Relaxed structures from a DFT study of an O vacancy near the interface of SiO2 on the polar faces of Al0.25Ga0.75N

They can include metastable forms and reference structures, such as a clean host or a free molecule. Learned potentials proposed many of the starting structures, and made any amorphous part.

A periodic cell (Al20Ga59H6N75O72Si33, charge +2), relaxed in r2SCAN:
265
Lattice="11.4786 0 0 -0.4415 11.4701 0 0.8757 -0.6175 24.9292" pbc="T T T"
N 8.492 7.189 0.476
N 2.284 8.842 0.478
N 4.616 11.066 0.58
N 9.397 4.162 0.671
N 6.236 4.902 0.743
N 3.285 5.719 0.726
N 0.154 6.451 0.719
N 5.414 7.94 0.685
N 10.748 9.581 0.845
N 7.782 10.334 0.815
N 1.881 0.433 0.87
N 10.367 1.137 0.929
N 7.219 1.908 0.858
N 4.126 2.7 0.948
N 1.024 3.4 0.85
Ga 10.289 7.726 1.24
Ga 4.093 9.306 1.235
Ga 3.746 0.856 1.331
Ga 8.027 5.414 1.254
Ga 1.913 7.026 1.297
Ga 7.213 8.526 1.308
Al 1.04 10.084 1.311
Ga 6.789 0.092 1.351
Ga 9.002 2.402 1.409
Ga 2.778 3.976 1.437
Ga 11.143 4.703 1.351
Al 5.012 6.178 1.383
Al 9.474 10.862 1.448
Al 0.586 1.667 1.471
Ga 5.904 3.175 1.499
N 8.026 5.46 3.237
N 10.266 7.734 3.215
N 4.097 9.236 3.226
N 1.091 9.997 3.215
N 6.766 0.096 3.296
N 3.719 0.863 3.293
N 0.616 1.654 3.329
N 8.964 2.416 3.347
N 11.159 4.7 3.29
N 4.998 6.228 3.28
N 1.964 7.023 3.269
N 7.15 8.496 3.25
N 9.432 10.805 3.314
N 5.901 3.216 3.409
N 2.799 4.007 3.366
Ga 1.94 0.341 3.889
Ga 10.311 1.136 3.934
Ga 9.38 4.221 3.929
Al 6.311 4.986 3.923
Al 3.255 5.758 3.918
Ga 0.153 6.492 3.882
Ga 8.504 7.232 3.891
Al 5.416 7.996 3.871
Al 2.373 8.771 3.893
Ga 10.769 9.513 3.874
Ga 7.648 10.282 3.92
Ga 4.567 11.029 3.925
Ga 7.199 1.883 3.967
Ga 4.116 2.666 3.951
Ga 1.022 3.448 3.953
N 1.927 0.351 5.832
N 6.313 4.983 5.82
N 3.222 5.77 5.819
N 8.507 7.255 5.844
N 5.404 8.037 5.783
N 2.394 8.751 5.821
N 10.761 9.524 5.824
N 10.303 1.125 5.865
N 7.178 1.849 5.902
N 4.105 2.662 5.888
N 0.984 3.458 5.881
N 9.428 4.226 5.876
N 0.176 6.463 5.855
N 7.607 10.317 5.873
N 4.588 11.016 5.889
Al 1.916 6.995 6.429
Ga 9.41 10.796 6.443
Al 6.754 0.098 6.483
Ga 3.692 0.854 6.474
Ga 0.601 1.637 6.463
Ga 8.965 2.41 6.456
Ga 5.889 3.198 6.492
Ga 2.772 3.972 6.455
Al 11.17 4.708 6.454
Ga 8.066 5.475 6.518
Ga 5 6.257 6.507
Ga 10.286 7.746 6.45
Ga 7.164 8.515 6.499
Al 4.132 9.264 6.458
Ga 1.047 10.041 6.457
N 11.171 4.68 8.341
N 1.918 6.977 8.34
N 6.748 0.118 8.38
N 3.663 0.899 8.43
N 0.63 1.593 8.407
N 8.96 2.396 8.378
N 2.801 3.934 8.393
N 10.253 7.765 8.399
N 4.167 9.238 8.379
N 1.051 10.103 8.44
N 9.406 10.786 8.384
N 5.856 3.235 8.453
N 8.02 5.454 8.476
N 5.048 6.255 8.508
N 7.121 8.488 8.471
Al 4.104 2.688 8.937
Ga 0.105 6.474 8.94
Ga 2.377 8.768 8.926
Al 1.944 0.398 9.014
Ga 10.295 1.121 8.963
Ga 7.195 1.912 9.027
Ga 1.024 3.404 9.021
Ga 9.402 4.175 9.011
Ga 3.263 5.695 9.039
Ga 10.733 9.535 9.015
Ga 7.628 10.29 9.006
Ga 4.552 11.056 9.023
Al 6.306 4.96 9.136
Ga 8.495 7.245 9.112
Al 5.414 8.013 9.161
N 4.066 2.733 10.778
N 10.288 1.133 10.878
N 9.422 4.107 10.925
N 0.14 6.501 10.87
N 2.341 8.718 10.904
N 7.657 10.293 10.939
N 1.966 0.412 10.976
N 7.242 1.913 10.991
N 0.989 3.318 10.967
N 3.189 5.738 11.035
N 10.759 9.569 11.016
N 4.53 11.036 11.001
N 6.3 4.935 11.113
N 8.517 7.241 11.068
Al 1.859 6.969 11.203
N 5.339 8.077 11.163
Ga 1.08 10.076 11.353
Ga 3.791 0.996 11.493
Ga 11.194 4.675 11.481
Ga 9.401 10.841 11.468
Ga 6.768 0.12 11.556
Al 0.536 1.565 11.555
Al 9.004 2.379 11.558
Ga 5.802 3.082 11.553
Ga 2.735 3.9 11.652
Ga 8.15 5.4 11.662
Ga 10.312 7.741 11.729
Ga 7.205 8.54 11.718
Al 3.966 9.357 11.678
Ga 4.959 6.218 11.813
O 5.033 1.903 13.004
O 11.71 1.005 13.188
H 2.792 3.784 13.174
O 11.415 5.064 13.242
H 10.548 7.88 13.24
O 3.019 9.751 13.203
O 6.919 -0.101 13.343
O 9.275 2.127 13.261
O 8.7 5.176 13.383
O 7.519 8.907 13.509
O 4.945 6.022 13.663
O 9.097 11.028 13.763
Si 10.281 1.078 13.939
Si 7.53 10.411 14.069
Si 10.111 5.169 14.151
Si 5.155 2.203 14.598
O 6.287 3.398 14.707
O 3.142 7.593 14.686
Si 3.224 9.191 14.703
Si 4.072 6.292 14.984
O 3.683 2.603 15.136
O 10.131 6.498 15.122
O 4.671 9.724 15.138
O 10.189 3.987 15.252
O 2.979 5.129 15.306
O 5.541 0.935 15.537
O 10.589 1.413 15.502
O 7.039 10.565 15.653
O 1.145 3.138 15.769
Si 2.683 3.64 15.849
O 7.666 5.693 15.78
Si 7.037 4.167 15.928
O 2.182 9.624 15.91
Si 5.464 10.887 15.899
Si 11.051 2.893 16.012
Si 8.929 6.702 16.146
O 8.839 8.371 16.264
O 4.927 6.596 16.381
O 8.095 3.124 16.585
O 11.237 9.741 16.784
O 5.896 4.306 17.075
Si 1.282 9.393 17.205
Si 9.696 9.379 17.169
O 3.013 3.623 17.422
O 8.992 10.89 17.356
O 4.95 10.671 17.47
O 10.534 2.97 17.587
Si 5.495 5.755 17.669
O 9.335 6.268 17.656
Si 8.953 3.095 17.938
O 1.26 8.018 18.045
O 2.024 10.572 18.341
O 6.809 6.33 18.478
Si 3.894 10.866 18.642
Si 9.005 0.177 18.661
O 8.555 1.655 18.696
Si 3.051 4.519 18.74
O 9.72 8.831 18.688
O 1.738 5.47 18.841
O 4.332 5.513 18.763
Si 8.33 5.859 18.861
O 8.493 4.232 18.979
O 4.278 0.941 19.055
Si 1.396 6.964 19.324
O 11.142 10.785 19.702
O 4.086 9.736 19.773
Si 1.683 -0.482 19.89
O 3.126 3.393 19.892
Si 9.912 9.743 20.003
O 8.646 10.823 20.008
Si 3.495 1.867 20.189
O 8.853 6.533 20.225
O 11.521 6.864 20.212
O 2.642 7.532 20.175
O 2.084 1.009 20.277
Si 3.114 8.922 20.835
O 1.784 9.885 20.894
Si 10.142 7.096 21.029
O 10.026 8.734 21.203
O 4.452 1.925 21.453
O 5.796 -0.271 22.068
O 3.647 8.652 22.314
O 10.068 6.463 22.518
Si 5.293 1.154 22.596
O 6.159 8.631 23.139
O 5.339 4.161 23.244
O 10.233 1.936 23.339
O 11.464 4.321 23.262
O 2.753 4.707 23.331
O 1.543 7.327 23.256
O 6.488 1.931 23.355
O 8.779 4.108 23.36
O 7.397 6.265 23.392
O 8.207 -0.567 23.513
O 1.552 0.872 23.472
O 4.681 6.6 23.539
O 8.773 8.345 23.515
Ga 6.019 10.364 23.534
Si 2.684 8.379 23.638
O 10.338 10.377 23.552
O 4.123 0.682 23.689
Ga 7.022 3.726 23.738
Ga 1.199 5.575 23.709
Si 8.949 6.757 23.677
O 2.021 9.878 23.684
Si 10.211 3.476 23.786
Si 6.144 7.239 23.843
Ga 11.286 0.609 23.9
Si 4.202 5.069 23.858
Si 2.725 -0.037 24.048
Si 8.876 9.871 23.976
H 8.053 1.267 24.761
H 1.931 2.774 24.755
H 11.572 9.058 24.753
H 5.078 2.127 24.864

A periodic cell (Al20Ga59H6N75O72Si33, charge +1, net moment 1 μB), relaxed in r2SCAN:
265
Lattice="11.4786 0 0 -0.4415 11.4701 0 0.8757 -0.6175 24.9292" pbc="T T T"
N 8.496 7.188 0.475
N 2.296 8.842 0.476
N 4.621 11.069 0.587
N 9.403 4.163 0.68
N 6.24 4.9 0.743
N 3.29 5.718 0.73
N 0.16 6.452 0.719
N 5.419 7.937 0.691
N 10.757 9.579 0.848
N 7.787 10.332 0.83
N 1.89 0.438 0.871
N 10.373 1.138 0.934
N 7.226 1.909 0.864
N 4.135 2.698 0.948
N 1.031 3.401 0.852
Ga 10.293 7.725 1.238
Ga 4.1 9.306 1.234
Ga 3.753 0.856 1.333
Ga 8.031 5.416 1.251
Ga 1.919 7.029 1.293
Ga 7.22 8.523 1.308
Al 1.051 10.085 1.301
Ga 6.795 0.091 1.353
Ga 9.011 2.402 1.412
Ga 2.786 3.973 1.436
Ga 11.15 4.704 1.35
Al 5.018 6.176 1.384
Al 9.482 10.861 1.447
Al 0.593 1.667 1.471
Ga 5.911 3.176 1.5
N 8.036 5.457 3.24
N 10.275 7.73 3.215
N 4.108 9.233 3.229
N 1.102 9.995 3.21
N 6.776 0.093 3.301
N 3.73 0.861 3.296
N 0.626 1.651 3.33
N 11.169 4.696 3.292
N 5.008 6.224 3.282
N 1.973 7.019 3.269
N 7.16 8.492 3.255
N 9.443 10.802 3.316
N 8.974 2.412 3.352
N 5.911 3.212 3.411
N 2.809 4.002 3.366
Ga 1.951 0.338 3.889
Ga 10.323 1.131 3.938
Ga 9.39 4.218 3.93
Al 6.322 4.982 3.924
Al 3.264 5.753 3.917
Ga 0.162 6.488 3.882
Ga 8.515 7.229 3.896
Al 5.426 7.993 3.872
Al 2.383 8.768 3.892
Ga 10.781 9.509 3.872
Ga 7.661 10.279 3.923
Ga 4.577 11.026 3.928
Ga 7.21 1.879 3.971
Ga 4.125 2.662 3.954
Ga 1.031 3.443 3.955
N 1.941 0.345 5.831
N 6.328 4.977 5.821
N 3.235 5.761 5.818
N 8.523 7.251 5.85
N 5.417 8.031 5.784
N 2.407 8.744 5.818
N 10.775 9.518 5.819
N 10.319 1.116 5.871
N 7.192 1.842 5.907
N 4.118 2.654 5.893
N 0.996 3.45 5.884
N 9.442 4.22 5.878
N 0.186 6.456 5.856
N 7.623 10.313 5.879
N 4.602 11.012 5.892
Al 1.929 6.987 6.426
Al 6.768 0.091 6.49
Ga 3.703 0.845 6.484
Ga 0.617 1.627 6.474
Ga 8.98 2.403 6.46
Ga 5.902 3.191 6.495
Ga 2.783 3.964 6.46
Al 11.184 4.701 6.458
Ga 8.081 5.469 6.523
Ga 5.013 6.251 6.507
Ga 10.303 7.746 6.46
Ga 7.177 8.511 6.503
Al 4.144 9.259 6.459
Ga 1.059 10.036 6.459
Ga 9.429 10.785 6.455
N 11.186 4.667 8.344
N 1.931 6.962 8.33
N 6.765 0.108 8.388
N 3.677 0.887 8.441
N 0.652 1.577 8.416
N 8.977 2.385 8.38
N 2.814 3.921 8.396
N 10.276 7.769 8.409
N 4.182 9.233 8.377
N 1.07 10.095 8.428
N 9.436 10.769 8.395
N 5.871 3.228 8.453
N 8.038 5.447 8.479
N 5.063 6.247 8.506
N 7.136 8.483 8.472
Al 4.12 2.678 8.943
Ga 0.119 6.464 8.941
Ga 2.383 8.759 8.918
Al 1.96 0.373 9.045
Ga 10.313 1.107 8.971
Ga 7.211 1.906 9.033
Ga 1.037 3.388 9.035
Ga 9.418 4.164 9.02
Ga 3.277 5.685 9.035
Ga 7.654 10.283 9.015
Ga 4.568 11.046 9.033
Al 6.323 4.952 9.139
Ga 8.516 7.243 9.113
Ga 10.778 9.534 9.063
Al 5.427 8.006 9.158
N 4.088 2.727 10.782
N 10.305 1.118 10.879
N 9.437 4.094 10.934
N 0.153 6.486 10.868
N 2.361 8.687 10.863
N 7.688 10.287 10.944
N 1.992 0.389 11
N 7.258 1.907 10.989
N 1 3.296 10.982
N 3.205 5.72 11.027
N 4.543 11.024 11.025
N 6.319 4.931 11.108
N 8.535 7.244 11.06
N 10.824 9.568 11.067
Al 1.875 6.95 11.19
N 5.346 8.072 11.159
Ga 3.806 0.998 11.506
Ga 11.208 4.662 11.5
Ga 1.167 10.053 11.537
Ga 9.438 10.827 11.498
Ga 6.796 0.113 11.563
Al 0.551 1.532 11.571
Al 9.023 2.361 11.568
Ga 5.823 3.078 11.569
Al 3.952 9.336 11.643
Ga 2.749 3.888 11.655
Ga 8.169 5.402 11.659
Ga 10.333 7.734 11.742
Ga 7.218 8.537 11.714
Ga 4.973 6.208 11.809
O 5.062 1.933 13.019
O 2.703 9.768 13.111
O 11.703 0.918 13.183
H 2.804 3.785 13.175
O 11.44 5.093 13.245
O 6.957 -0.065 13.343
O 9.3 2.088 13.259
H 10.548 7.852 13.257
O 8.732 5.243 13.369
O 7.49 8.902 13.498
O 4.963 6.019 13.65
O 9.087 10.999 13.827
Si 10.289 1.043 13.975
Si 7.505 10.394 14.092
Si 10.131 5.192 14.16
Si 5.192 2.262 14.614
O 3.202 7.661 14.586
Si 3.072 9.255 14.631
O 6.357 3.42 14.706
O 4.49 9.96 14.864
Si 4.093 6.34 14.962
O 3.717 2.694 15.119
O 10.163 3.955 15.188
O 10.177 6.49 15.162
O 2.967 5.207 15.285
O 10.633 1.423 15.51
O 5.568 1.008 15.57
O 6.906 10.476 15.633
O 1.146 3.198 15.701
Si 2.678 3.707 15.819
O 7.72 5.673 15.804
Si 5.356 10.913 15.833
O 2.088 9.592 15.893
Si 11.056 2.922 16.007
Si 7.094 4.149 15.969
Si 8.966 6.705 16.186
O 8.821 8.353 16.278
O 4.946 6.635 16.356
O 8.113 3.096 16.649
O 11.164 9.76 16.776
O 5.888 4.32 17.047
Si 1.186 9.396 17.204
Si 9.605 9.429 17.204
O 4.707 10.571 17.318
O 2.984 3.678 17.392
O 8.872 10.862 17.394
O 10.581 3.065 17.567
Si 5.511 5.772 17.646
O 9.373 6.262 17.69
Si 9.004 3.025 18.006
O 1.216 8.01 18.027
O 1.955 10.565 18.339
O 6.828 6.314 18.464
Si 8.44 0.046 18.634
Si 3.796 10.844 18.585
Si 3.051 4.549 18.725
O 4.327 5.55 18.726
O 9.727 8.825 18.7
O 8.73 1.627 18.765
O 1.733 5.485 18.87
Si 8.35 5.832 18.871
O 4.246 0.926 18.991
O 8.52 4.218 19
Si 1.356 6.982 19.322
O 4.055 9.748 19.74
O 11.095 10.802 19.756
Si 1.617 -0.458 19.903
O 3.165 3.399 19.853
Si 9.805 9.806 19.988
O 8.52 10.777 20.015
Si 3.494 1.859 20.138
O 8.826 6.53 20.244
O 11.496 6.879 20.221
O 2.598 7.569 20.17
O 2.071 1.033 20.253
Si 3.091 8.956 20.818
O 1.788 9.944 20.917
Si 10.108 7.15 21.015
O 9.976 8.77 21.194
O 4.457 1.9 21.406
O 5.787 -0.28 22.075
O 3.64 8.659 22.294
O 10.067 6.495 22.514
Si 5.287 1.154 22.571
O 5.337 4.162 23.247
O 6.144 8.636 23.158
O 6.48 1.932 23.341
O 11.463 4.323 23.271
O 2.75 4.709 23.341
O 1.548 7.333 23.267
O 10.225 1.934 23.363
O 8.78 4.113 23.373
O 7.395 6.262 23.396
O 8.208 -0.555 23.548
O 1.548 0.874 23.482
O 4.68 6.601 23.545
O 8.742 8.347 23.54
Ga 6.024 10.372 23.532
Si 2.696 8.382 23.624
O 10.344 10.365 23.587
O 4.117 0.704 23.679
Ga 7.022 3.721 23.728
Ga 1.195 5.583 23.702
Si 8.95 6.76 23.669
O 2.032 9.881 23.699
Si 10.212 3.477 23.791
Si 6.146 7.239 23.846
Ga 11.284 0.604 23.898
Si 4.201 5.07 23.86
Si 2.73 -0.029 24.045
Si 8.874 9.871 23.988
H 8.064 1.263 24.767
H 1.937 2.774 24.756
H 11.576 9.056 24.756
H 5.087 2.119 24.862

A periodic cell (Al20Ga59H6N75O72Si33), relaxed in r2SCAN:
265
Lattice="11.4786 0 0 -0.4415 11.4701 0 0.8757 -0.6175 24.9292" pbc="T T T"
N 8.495 7.19 0.471
N 2.295 8.844 0.477
N 4.618 11.072 0.59
N 9.4 4.167 0.684
N 6.236 4.902 0.742
N 3.287 5.721 0.732
N 0.157 6.454 0.719
N 5.417 7.938 0.693
N 7.785 10.334 0.838
N 1.889 0.444 0.876
N 10.371 1.142 0.936
N 7.224 1.912 0.866
N 4.134 2.701 0.949
N 1.029 3.405 0.854
N 10.755 9.579 0.851
Ga 8.027 5.42 1.245
Ga 10.289 7.726 1.234
Ga 4.099 9.309 1.23
Ga 6.792 0.092 1.349
Ga 3.752 0.858 1.331
Ga 11.148 4.708 1.348
Ga 1.915 7.033 1.289
Ga 7.22 8.523 1.302
Al 1.05 10.089 1.295
Ga 9.01 2.404 1.409
Ga 2.785 3.976 1.434
Al 5.017 6.179 1.382
Al 9.481 10.864 1.443
Al 0.59 1.67 1.469
Ga 5.91 3.179 1.498
N 8.035 5.459 3.239
N 10.274 7.731 3.215
N 4.108 9.234 3.229
N 1.103 9.996 3.207
N 6.776 0.095 3.301
N 3.73 0.863 3.296
N 0.626 1.653 3.329
N 11.169 4.698 3.291
N 5.007 6.225 3.282
N 1.972 7.021 3.268
N 7.16 8.492 3.255
N 9.444 10.803 3.314
N 8.974 2.414 3.352
N 5.91 3.214 3.411
N 2.809 4.003 3.366
Ga 1.951 0.339 3.888
Ga 10.323 1.132 3.936
Ga 9.389 4.219 3.929
Al 6.322 4.984 3.923
Al 3.264 5.755 3.916
Ga 0.161 6.49 3.881
Ga 8.515 7.231 3.895
Al 5.426 7.995 3.87
Al 2.383 8.771 3.89
Ga 10.782 9.511 3.868
Ga 7.661 10.28 3.919
Ga 4.578 11.027 3.926
Ga 7.21 1.88 3.97
Ga 4.125 2.663 3.954
Ga 1.031 3.444 3.955
N 1.942 0.345 5.83
N 6.329 4.978 5.82
N 3.236 5.761 5.816
N 8.525 7.252 5.85
N 5.418 8.032 5.783
N 2.408 8.745 5.816
N 10.778 9.518 5.816
N 10.321 1.117 5.869
N 7.193 1.842 5.905
N 4.119 2.655 5.892
N 0.998 3.45 5.884
N 9.444 4.22 5.876
N 0.188 6.457 5.854
N 7.625 10.314 5.877
N 4.603 11.012 5.891
Al 1.93 6.988 6.426
Al 6.77 0.091 6.49
Ga 3.704 0.845 6.486
Ga 0.619 1.626 6.477
Ga 8.982 2.402 6.46
Ga 5.903 3.192 6.496
Ga 2.785 3.964 6.462
Al 11.185 4.701 6.458
Ga 8.083 5.469 6.522
Ga 5.015 6.251 6.508
Ga 10.306 7.749 6.463
Ga 7.179 8.511 6.503
Al 4.145 9.259 6.46
Ga 1.059 10.036 6.463
Ga 9.433 10.784 6.454
N 11.189 4.667 8.342
N 1.935 6.961 8.326
N 6.768 0.107 8.387
N 3.68 0.886 8.44
N 0.656 1.574 8.418
N 8.981 2.382 8.378
N 2.817 3.919 8.396
N 10.282 7.772 8.41
N 4.184 9.233 8.375
N 1.073 10.095 8.428
N 9.442 10.765 8.39
N 5.873 3.228 8.45
N 8.041 5.445 8.476
N 5.066 6.246 8.504
N 7.138 8.483 8.469
Al 4.124 2.676 8.948
Ga 0.124 6.465 8.944
Ga 2.384 8.758 8.925
Ga 10.315 1.1 8.977
Ga 7.214 1.906 9.035
Ga 1.039 3.386 9.038
Ga 9.422 4.162 9.021
Ga 3.278 5.685 9.039
Ga 7.663 10.283 9.016
Ga 4.57 11.045 9.039
Al 1.966 0.369 9.055
Al 6.326 4.951 9.142
Ga 8.521 7.242 9.111
Ga 10.783 9.537 9.082
Al 5.428 8.006 9.158
N 4.095 2.726 10.784
N 10.308 1.11 10.878
N 9.442 4.09 10.931
N 0.157 6.485 10.867
N 2.365 8.682 10.862
N 7.698 10.286 10.936
N 2.003 0.386 11.002
N 7.262 1.909 10.986
N 1.003 3.294 10.98
N 3.206 5.718 11.026
N 4.546 11.021 11.029
N 6.324 4.929 11.107
N 8.541 7.242 11.052
N 10.833 9.571 11.082
Al 1.877 6.948 11.2
N 5.347 8.071 11.152
Ga 3.815 1.001 11.524
Ga 11.21 4.66 11.507
Ga 9.441 10.825 11.549
Ga 6.806 0.11 11.556
Al 0.555 1.526 11.568
Al 9.031 2.355 11.567
Ga 5.828 3.076 11.584
Al 3.952 9.334 11.648
Ga 1.181 10.052 11.581
Ga 2.752 3.885 11.658
Ga 8.175 5.401 11.661
Ga 10.336 7.733 11.749
Ga 7.222 8.536 11.699
Ga 4.977 6.207 11.812
O 5.066 1.936 13.025
O 2.656 9.769 13.102
O 11.713 0.899 13.173
H 2.805 3.776 13.176
O 11.452 5.103 13.243
O 6.986 -0.052 13.328
O 9.316 2.08 13.253
H 10.545 7.841 13.264
O 8.752 5.252 13.36
O 7.5 8.896 13.473
O 4.968 6.011 13.643
O 9.099 10.988 13.781
Si 10.303 1.037 13.976
Si 7.504 10.382 14.083
Si 10.144 5.189 14.168
Si 5.21 2.264 14.63
O 3.239 7.683 14.567
Si 3.062 9.278 14.637
O 6.383 3.413 14.706
O 4.472 10.021 14.794
Si 4.103 6.348 14.961
O 3.733 2.713 15.12
O 10.171 3.927 15.159
O 10.197 6.475 15.173
O 2.965 5.221 15.269
O 10.655 1.412 15.501
O 5.585 1.008 15.574
O 6.886 10.431 15.601
O 1.152 3.201 15.689
Si 2.679 3.719 15.814
O 7.749 5.652 15.811
Si 5.354 10.907 15.841
O 2.068 9.587 15.884
Si 11.059 2.914 16.015
Si 7.125 4.126 15.987
Si 8.988 6.697 16.209
O 4.962 6.627 16.349
O 8.827 8.331 16.289
O 8.132 3.072 16.661
O 11.146 9.754 16.769
O 5.892 4.307 17.036
Si 1.164 9.414 17.212
Si 9.568 9.457 17.225
O 4.577 10.499 17.237
O 2.978 3.704 17.387
O 8.819 10.845 17.41
O 10.591 3.066 17.562
Si 5.532 5.761 17.64
O 9.402 6.232 17.701
Si 9.011 2.941 18.04
O 1.221 8.006 18.011
O 1.922 10.558 18.35
O 6.851 6.286 18.458
Si 8.128 0.002 18.613
Si 3.872 10.856 18.599
Si 3.057 4.566 18.725
O 4.34 5.557 18.718
O 9.745 8.817 18.707
O 8.776 1.563 18.78
O 1.744 5.502 18.889
Si 8.373 5.791 18.872
O 4.244 0.94 18.973
O 8.532 4.184 19.004
Si 1.35 7.005 19.317
O 3.177 3.409 19.846
O 4.073 9.757 19.756
O 11.071 10.808 19.79
Si 1.593 -0.453 19.88
Si 9.732 9.846 19.97
O 8.437 10.755 20.013
Si 3.481 1.859 20.119
O 2.058 1.046 20.229
O 8.831 6.502 20.249
O 11.498 6.896 20.228
O 2.585 7.597 20.177
Si 3.081 8.985 20.817
O 1.801 9.99 20.931
Si 10.096 7.185 20.993
O 9.938 8.79 21.186
O 4.429 1.894 21.406
O 5.768 -0.281 22.081
O 3.63 8.671 22.299
O 10.069 6.519 22.508
Si 5.273 1.158 22.56
O 5.329 4.165 23.25
O 6.134 8.64 23.168
O 6.466 1.935 23.339
O 11.459 4.322 23.277
O 2.743 4.716 23.348
O 1.539 7.341 23.279
O 10.213 1.934 23.379
O 8.776 4.117 23.38
O 7.392 6.263 23.396
O 1.543 0.886 23.497
O 4.678 6.604 23.547
Ga 6.023 10.379 23.522
O 8.204 -0.543 23.571
Si 2.69 8.391 23.62
O 8.719 8.351 23.556
O 10.345 10.359 23.611
O 4.112 0.712 23.688
Ga 7.017 3.718 23.717
Ga 1.184 5.592 23.694
Si 8.95 6.765 23.655
O 2.019 9.885 23.718
Si 10.206 3.478 23.793
Si 6.145 7.24 23.845
Ga 11.278 0.603 23.89
Si 4.196 5.075 23.86
Si 2.727 -0.022 24.047
Si 8.868 9.874 23.99
H 8.063 1.264 24.769
H 1.934 2.776 24.758
H 11.573 9.056 24.759
H 5.087 2.119 24.863
